Simulation summary

1. polar orthorhombic (Pca21) ZrO2 with Be on 3.12% of the cation sites and compensating vacancies on 1.56% of the O sites, (111) film at 0% biaxial strain, one quasi-random Zr31BeO63 cell, uniform polarization reversal with oxygen crossing the cation planes, through Pbcm: r2SCAN meta-GGA (remark: the same calculation in r2SCAN+rVV10 missed its lab check; real films switch at far lower fields) intrinsic coercive field from the path's steepest slope (forward) 23.4 MV/cm, intrinsic coercive field from the path's steepest slope (backward) 14.2 MV/cm
2. monoclinic ZrO2, Cl-for-O substitution next to a La-for-Zr substitution, most stable geometry for each charge state: HSE06 hybrid DFT (remark: not checked against measurements) change in formation energy at a hydrostatic volume change of -1.5% (charge +2, Fermi level at the valence band top) 355 meV, change in formation energy at a hydrostatic volume change of +1.5% (charge +2, Fermi level at the valence band top) -398 meV, change in formation energy at +2% biaxial strain in the (001) plane (charge +2, Fermi level at the valence band top) -642 meV, change in formation energy at -1% strain under uniaxial stress along [100] (charge +2, Fermi level at the valence band top) 94 meV, change in formation energy at +1% strain under uniaxial stress along [100] (charge +2, Fermi level at the valence band top) -104 meV
3. clean Al(111) single-crystal surface, ordered monolayer of the phosphonic acid C6H2F5O3P (R-PO(OH)2 → RPO3H* + ½ H2, R = pentafluorophenyl): rev-vdW-DF2 (remark: this kind of calculation missed its lab check) packing density with the lowest energy per molecule (out of 2.9, 3.63 and 4.15) 3.63 molecules/nm²
4. single Ti adatom on 1.5% biaxially tensile-strained Cu(100): transition-state theory on RPBE with r2SCAN+rVV10's prefactor (remark: not checked against measurements; the prefactor is assumed, and may be tenfold off) rate per path of exchange with a surface atom (25 °C) 76000 s⁻¹, rate per path of exchange with a surface atom (100 °C) 2.6e+06 s⁻¹, rate per path of exchange with a surface atom (250 °C) 1.5e+08 s⁻¹, rate per path of exchange with a surface atom (400 °C) 1.4e+09 s⁻¹
5. β-Ga2O3 (C2/m), Ti on Ga's site next to Zn on Ga's site, charge +1, spin 1/2, on the Ga site with 4 O at a mean 1.84 Å and the Ga site with 6 O at a mean 2.00 Å, about C1 symmetry, nucleus: Ga with 4 O at 1.81 to 1.91 Å, 1.91 Å from the atom with the most spin: HSE06 hybrid DFT quadrupole coupling eQVzz/h of ⁶⁹Ga 31.1 MHz, field-gradient asymmetry η 0.69, net spin on the atom (in its Voronoi cell) -0.006 electrons, net s spin on the atom (in its PAW sphere) -0.004 electrons, net p spin on the atom (in its PAW sphere) -0.008 electrons, net d spin on the atom (in its PAW sphere) 0.003 electrons
6. the gas-phase ligand exchange WOF4 + Al(C2H5)3 → WO(C2H5)F3 + Al(C2H5)2F: transition-state theory with Eckart tunneling on PW6B95-D3(BJ)//ωB97X-D3(BJ) (remark: not checked against measurements; overstated, as the saddle lies below the reactants) log10 of the rate constant in cm³ molecule⁻¹ s⁻¹ (100 °C, high-pressure limit) -10.4, log10 of the rate constant in cm³ molecule⁻¹ s⁻¹ (200 °C, high-pressure limit) -11.4, log10 of the rate constant in cm³ molecule⁻¹ s⁻¹ (300 °C, high-pressure limit) -12.0, log10 of the rate constant in cm³ molecule⁻¹ s⁻¹ (400 °C, high-pressure limit) -12.5
7. a-In-Zn-O (cation ratio In:Zn = 5:1), O atom (bonded to 4 In; 3.40 Å from the defect) at an O vacancy holding one H (charge +1; as H on metal; the missing O was bonded to 4 In; nearest metals In at 2.1 Å, In at 2.2 Å, In at 2.2 Å, In at 2.4 Å and In at 3.8 Å): LAK on r2SCAN geometries (remark: such values missed their lab check; a learned potential made the glass; includes a lasting rearrangement of the glass) quadrupole coupling C_Q of ¹⁷O 2.45 MHz
8. Si3Ge (P-4m2) doped with gallium to 1.9×10²⁰ cm⁻³ (1.56% of the germanium sites), ordered alloy, periodically repeated neutral dopants, lattice constants fixed at the undoped r2SCAN values, no SOC: TASK on r2SCAN geometries (remark: not checked against measurements) Fermi level below the valence band edge (undoped host with as many holes in rigid bands) 0.138 eV, density of states at the Fermi level (undoped host with as many holes in rigid bands) 2.3e+21 per eV per cm³
9. 4H-SiC, Cd-for-Si substitution, 4H polytype, charge 0, spin 1, on the hexagonal site of Si, about Cs symmetry, nucleus: Si with 4 C at 1.86 to 1.89 Å, 1.86 Å from the atom with the most spin: HSE06 hybrid DFT (remark: the isotropic part lacks core polarization) isotropic ²⁹Si hyperfine coupling a 10.8 MHz, axial ²⁹Si hyperfine coupling b (A∥ = a + 2b) -0.57 MHz
10. 2H-MoS2 (space group P63/mmc) doped with 2.3×10²¹ cm⁻³ selenium occupying 6.25% of the sulfur sites, ordered uncharged dopants in a bulk layered crystal, r2SCAN+rVV10-optimized lattice of the undoped material, spin-orbit effects ignored: HSE06 on r2SCAN+rVV10 geometries (remark: this method missed its lab check) theoretical change in the band gap on doping (between the host-like band edges) -0.033 eV
11. amorphous In-Zn oxide (In:Zn = 2:1), O atom (bonded to 4 In; 3.02 Å from the defect) at interstitial H (charge -1; as a hydroxyl; nearest metals Zn at 2.2 Å, In at 2.3 Å, In at 2.4 Å, In at 2.6 Å and Zn at 2.7 Å): r2SCAN meta-GGA (remark: such values missed their lab check; a learned potential made the glass; it may ionize in a larger cell; metals trap two of the electrons, and in HSE06 such forms are almost never as stable as charge +1; includes a lasting rearrangement of the glass) quadrupole coupling C_Q of ¹⁷O 3.23 MHz, field-gradient asymmetry η 0.53
12. Co(CH2CHCH2)(CO)3* → Co(CH2CHCH2)(CO)2* + CO* on Co(0001): rev-vdW-DF2 (remark: this method missed its lab check; a ligand is bound by another atom than usual; it probably has a faster way to split; the saddle is mainly another motion than the bond's breaking) activation barrier from the adsorbed reactant 0.16 eV
13. gas-phase reaction Zr(OH)2F2 + H2O → Zr(OH)3F + HF: ωB97X-D3(BJ) reaction entropy at 298 K and 1 bar 2.9 J/(mol K), zero-point contribution to the reaction enthalpy -5.3 kJ/mol
14. H at an interstitial site in amorphous In-Ga-Zn oxide (In:Ga:Zn = 4:1:1 at. ratio), N = 174 atoms, sample 4: r2SCAN + transition-state theory (remark: a learned potential made the glass; the activation energy is too high, to judge by measurements) log10 of the defect's diffusivity in cm²/s (charge +1, at 100 °C) -19.1
15. single P adatom on the Mo(100) surface: RPBE (remark: not checked against measurements) adsorption energy from the free atom (negative if bound) -6.360 eV
16. ZrO2 (polar orthorhombic, No. 29) doped with La and Ta on 6.25% and 6.25% of the cation sites respectively, biaxially strained (-2%) (001) film, single Zr28La2Ta2O64 SQS, coherent polarization reversal by exchange of the polar and nonpolar spacer layers: r2SCAN+rVV10 (remark: this method missed its lab check; real films switch at far lower fields) intrinsic coercive field from the path's steepest slope (forward) 8.4 MV/cm, intrinsic coercive field from the path's steepest slope (backward) 9.3 MV/cm
17. Si (Fd-3m), W_Si at the 90° Shockley partial, Burgers vector 1/6⟨112⟩, line along ⟨110⟩, glide plane (111), core structure: glide set, with the double-period reconstruction, one defect per 15.4 Å of line: dielectric-dependent r2SCAN hybrid on r2SCAN geometries (remark: the same calculation in r2SCAN missed its lab check) binding energy to the dislocation (positive if they attract, Fermi level at mid-gap, charge -1 at the core and 0 in the bulk) 0.80 eV
18. amorphous SnO2, reaction Sn-O + HBr → Sn-Br + H-O of one molecule with one Sn-O bond, at one 2.05 Å bond picked as typical, with the attacked Sn bonded to 6 O, and the leaving O to 3 Sn at angles of 102° and 130° to the bond: rev-vdW-DF2 on r2SCAN+rVV10 geometries (remark: barely checked against measurements; a learned potential made the glass; other bonds change too; probably about 0.2 eV too low, to judge by coupled cluster on molecules; the search is unsure in glasses with a metal) activation barrier (from the molecule's lowest state beside the bond) 0.14 eV
19. bixbyite In2O3, N-for-O substitution next to a Zn-for-In substitution, charge state +4, C1 symmetry: PBEsol at r2SCAN's lattice (remark: the defect has a further local mode, which wasn't calculated) mean distance from N to 2 O neighbours (for the defect's N) 1.254 Å
20. short-circuited TiN(111)/Al0.67Sc0.33N(0001)/TiN(111) capacitor with a wurtzite film and Ti-terminated electrodes, thickness 8 cation planes, minority-cation zigzag chains, B1 TiN at the film's in-plane lattice, abrupt single-domain model, top electrode's interfacial metal atoms all swapped for Nb, P pointing up, toward the top interface: r2SCAN+rVV10 (remark: not checked against measurements; the electrode is strained by up to 5.6%) out-of-plane electric field in the film (negative if it opposes the polarization) 5.4 MV/cm
21. amorphous Ga-Zn oxide (Ga:Zn = 1:5), O atom (bonded to 4 Zn; 3.83 Å from the defect) at interstitial H (charge -1; as H on metal; nearest metals Zn at 1.6 Å, Zn at 1.7 Å, Zn at 3.1 Å, Zn at 3.5 Å and Ga at 3.5 Å): r2SCAN meta-GGA (remark: such values missed their lab check; a learned potential made the glass; usually not the lowest form at this charge; includes a lasting rearrangement of the glass; the sign means little, as η is near 1) quadrupole coupling C_Q of ¹⁷O -2.45 MHz, field-gradient asymmetry η 0.95
22. CH3CHOH on Cp-precovered Rh(111) (1.9 Cp/nm²), slab cell with a surface area of 1.57 nm²: RPBE//rev-vdW-DF2 (remark: the same calculation in rev-vdW-DF2 missed its lab check on clean surfaces; the clean surface's cell may differ in width) change in adsorption energy from the clean surface (positive if weaker) 0.25 eV
23. AlH2F adsorbed on Al-terminated Ni2Al3(10-11): r2SCAN+rVV10//rev-vdW-DF2 (remark: the same calculation in rev-vdW-DF2 missed its lab check on binding energies) harmonic free energy of adsorption at 10 Pa (200 °C) -1.24 eV, harmonic free energy of adsorption at 10 Pa (300 °C) -0.98 eV, harmonic free energy of adsorption at 10 Pa (400 °C) -0.72 eV
24. bimolecular oxidative-addition reaction between Ni(CO)3(g) and HF(g) producing NiHF(CO)3(g): ωB97M-V//ωB97X-D3(BJ) (remark: this method missed its lab check on transition metals' reaction enthalpies; the path may end in a higher isomer of the product) reaction enthalpy at 298 K 82.6 kJ/mol, Gibbs energy of reaction at 100 °C and 1 bar 130.6 kJ/mol, Gibbs energy of reaction at 200 °C and 1 bar 143.9 kJ/mol, Gibbs energy of reaction at 300 °C and 1 bar 157.2 kJ/mol, Gibbs energy of reaction at 400 °C and 1 bar 170.4 kJ/mol
25. hydroxylated m-HfO2(-111) surface with 2.3 nm⁻² terminal and 2.3 nm⁻² bridging OH, reaction O-H* + TiF4 → O-TiF3* + HF (first ligand exchange), A_cell = 1.31 nm²: r2SCAN+rVV10 (remark: charges from the smooth valence density) Bader charge of the reacting H atom at the transition state 0.69 e, Bader charge of the reacting Ti atom at the transition state 2.38 e, Bader charge of the reacting F atom at the transition state -0.76 e
26. gaseous AsCl, name: arsenic monochloride: binary-encounter-Bethe (BEB) theory on G0W0 levels//ωB97X-D3(BJ) (remark: not checked against measurements) total electron-impact ionization cross section at 70 eV 7.61 Å², total electron-impact ionization cross section at 100 eV 7.06 Å², total electron-impact ionization cross section at 200 eV 5.22 Å², total electron-impact ionization cross section at 500 eV 2.89 Å², total electron-impact ionization cross section at 1000 eV 1.71 Å²
27. amorphous Si3N4 slab bearing 4.3 NH2 and 4.3 NH per square nanometer of surface, etch step (*N)2(*NH)SiF + HCl(g) → (*N)2SiClF···*NH2 (HCl adding across the Si-N back bond (to *NH)), Si with F at 1.61 Å and N at 1.70, 1.78 and 1.82 Å in the initial state, 1.16 nm² per cell: RPBE//r2SCAN+rVV10 (remark: r2SCAN+rVV10 missed its lab check on barriers; a barrierless path may exist; a higher saddle may lie on the way; a proton is already shared or passed in the adsorbed state; its edge-sharing tetrahedra may be unusually reactive; one patch of a glass that a learned potential made; one site of one small amorphous model; other bonds change too; the surface is metastable, as it has a lower form) activation barrier (from the adsorbed state) 1.32 eV
28. SiH3N(CH3)2 + CF3 → SiH3N(CH2)(CH3) + CHF3 (abstraction, gas phase): r2SCAN-D4//ωB97X-D3(BJ) reaction enthalpy at 298 K -55.7 kJ/mol
29. AlSc (Pm-3m), Cr diffusing by the vacancy mechanism, Sc-site substitutional–vacancy pair, vacancy also on the Sc site: r2SCAN meta-GGA Bader charge of Cr (at the transition state) -0.09 e, magnetic moment of Cr (at the transition state) 3.49 μB, relaxation volume (at the transition state) -8.5 Å³, shortest Cr-Al distance (at the transition state) 2.72 Å, shortest Cr-Sc distance (at the transition state) 3.10 Å
30. the reaction cyclo[C(CH2CH3)(O)CHCCHCH]* → cyclo[C(CH2CH3)(O)CHCCCH]* + H* on Ir(100): optB88-vdW//rev-vdW-DF2 (remark: the same calculation in rev-vdW-DF2 missed its lab check) activation barrier from the adsorbed reactant 0.54 eV
31. S at the coincidence interface of Cu(111) with two sheets of 2H-MoS2, area per solute 1.04 nm², supercell with 19:12 surface cells, rotation angle 6.6°, in-plane strains in MoS2 of -0.2% and -0.2%: RPBE+D4 (remark: not checked against measurements; an idealized interface, with no sites tried inside the MoS2) segregation energy from a substitutional site in bulk Cu (negative if bound) (most stable site) -0.92 eV
32. clean MgO(100) slab, Xe atom (no bond to the surface) of reacted XeF2 (split into Xe (with no bond to the surface) and 2 × F (on Mg)), 0.71 nm⁻² coverage: HSE06 ΔSCF on r2SCAN+rVV10 geometries (remark: its lab check passed, but had no case like this; other products may be lower) core-level Xe 3d5/2 binding energy (from the vacuum level of the adsorbate-free surface, calibrated to one measured line) 675.13 eV